DFT results

## OsAlBiNaO₆(011̄5) (R3, rhombohedral)
r2SCAN results
remark: may be polar
surface energy: 1.0 J m-2

## Ni₂B (I4/mcm, tetragonal)
r2SCAN results
shear modulus of elasticity: 113.6 GPa
E-modulus: 300 GPa

## Fe₈ZnCu₃O₁₆ (P1, triclinic)
r2SCAN+U results
shear modulus of elasticity: 66 GPa
E-modulus: 176 GPa

## MgMnN2 (R-3m), no spin
r2SCAN results
calculated VBM–CBM gap: 0.0 eV